Simulation summary

Compound	Symmetry	System	Theory	Remark	Result
Hf3TiN4	C2/m	-1.5% biaxial strain in the (010) plane	PET-OMat-S (machine-learned potential)	-	atomic volume 11.0 Å³/atom
Cs2Pd2PtS4	Fmmm	-	r2SCAN meta-GGA	doubtful	directional harmonic mean hole mass ⟨1/m$_{h}$*⟩⁻¹ 3.712 mₑ
rhombohedral SnCSi$_{6}$	R3m	biaxial ε$_{∥}$ = +1.5%, (0001) plane	GFN1-xTB (tight binding)	-	electronic density of states near the Fermi level (within about 0.2 eV) 0.242 states/eV per atom; strain energy 4.113 meV per atom; average in-plane stress (σ$_{xx}$ + σ$_{yy}$)/2 (tensile > 0) 2.305 GPa
rhombohedral Hf$_{2}$Pb$_{3}$C$_{3}$Sn$_{2}$	R3m	at 4 GPa	PET-OMAD-S (machine-learned potential)	-	atomic volume 19.9 Å³/atom
Al4TeSe2S	P3	-	MACE-MPA-0+D3(BJ) (machine-learned potential)	-	E$_{form}$ -0.62 eV/atom
rhombohedral Tl$_{6}$TeO$_{6}$	R$\bar{3}$	-	HSE06@PBE	-	calculated band gap 2.31 eV
trigonal cadmium metaarsenate	P$\bar{3}$1m	-	GW (G0W0 from PBE)	-	calculated band gap 4.05 eV
ZrGeSiO6	P2	-	r2SCAN meta-GGA	-	⟨d$_{NN}$⟩ (Zr site, 4-fold coordination) 1.951 Å